Calculated properties

crystal  symmetry  case  measured  functional  result
cinnabar (HgS)  -  +1.6% biaxial strain in the (11-20) plane, other dimensions held  unstrained HgS (red HgS, P3121): band gap = 2.1 eV  mTASK  calculated E_gap 2.64 eV
BLuPtRh2  P4/mmm  -  -  OFR2  E_f -0.85 eV/atom
Cu2TiF6  P-31m  -  -  DFT (PBEsol)  lowest Γ-point phonon frequency excluding acoustic modes (imaginary reported as negative) 56.68 1/cm
Y2AuCuGe2  P3m1  -  -  PET-OMAD-S (machine-learned potential)  lowest Γ-point phonon frequency excluding acoustic modes (imaginary reported as negative) 81.68 1/cm